{"compound": "tetragonal Pt2AgZn", "space_group": "P4/mmm", "system": "point defect Au_Ag, on 1 of 8 sublattice sites", "method": "PBE", "density of states within about 0.4 eV of the Fermi level [states/eV per atom]": 0.378}
{"compound": "lautite (CuAsS)", "space_group": "Pnma", "system": "point defect Ni_Cu, on 1 of 8 sublattice sites", "method": "r2SCAN", "density of states within about 0.4 eV of the Fermi level [states/eV per atom]": 0.167}
{"compound": "CrB-type CaSi", "system": "point defect Ga_Si, doped with 12.5% gallium", "method": "PBEsol", "density of states within about 0.4 eV of the Fermi level [states/eV per atom]": 0.405}
{"compound": "IrMoO5", "space_group": "Amm2", "system": "neutral Ir vacancy, 28-atom cell", "method": "r2SCAN", "density of states within about 0.4 eV of the Fermi level [states/eV per atom]": 0.259}
{"compound": "Ag", "method": "r2SCAN", "remark": "doubtful", "density of states within about 0.4 eV of the Fermi level [states/eV per atom]": 0.274}
{"compound": "hexagonal MoN", "space_group": "P6_3/mmc", "system": "point defect Sn_Mo (site 2 of 2), doped with 25% tin", "method": "LDA", "density of states within about 0.4 eV of the Fermi level [states/eV per atom]": 0.307}
{"compound": "rhombohedral TaSi4C5", "space_group": "R3m", "method": "GFN1-xTB (tight binding)", "density of states within about 0.4 eV of the Fermi level [states/eV per atom]": 0.230}
{"compound": "TiNbSi4", "space_group": "F222", "system": "neutral Ti-on-Nb antisite, 36-atom cell", "method": "r2SCAN", "density of states within about 0.4 eV of the Fermi level [states/eV per atom]": 0.265}
{"compound": "hexagonal NbMoTe4", "space_group": "P-6m2", "system": "neutral point defect Mo_i, 24-atom simulation cell", "method": "vdW-DF-cx", "remark": "doubtful", "density of states within about 0.4 eV of the Fermi level [states/eV per atom]": 0.356}
{"compound": "cubic Li3TlTe3", "space_group": "Pm-3m", "method": "r2SCAN", "density of states within about 0.4 eV of the Fermi level [states/eV per atom]": 0.344}
{"compound": "AlB2-type TaB2", "space_group": "P6/mmm", "method": "PBE", "density of states within about 0.4 eV of the Fermi level [states/eV per atom]": 0.333}
{"compound": "Ti2C", "space_group": "Fd-3m", "system": "neutral C vacancy, 24-atom cell", "method": "PW91", "density of states within about 0.4 eV of the Fermi level [states/eV per atom]": 0.744}